Crystal & System & Method & Remark & Bulk-normalized polar displacement at the slab center (component along the bulk polarization) [%] & mid-film cation–anion polar displacement (in-plane magnitude) [angstrom] & Relative cation–anion displacement at the centre of the film (positive for cations shifted towards the positive surface) [angstrom] \\
\hline
unsupported (001) nanosheet comprising 2 cationic layers of orthorhombic Pca21-HfO₂ & P ∥ c, 2 H₂O(ads) per face, 26 Å² cell & r²SCAN+rVV10 & not checked against measurements; it may have no barrier to the lower form; only metastable & 28 & 0.056 & 0.081 \\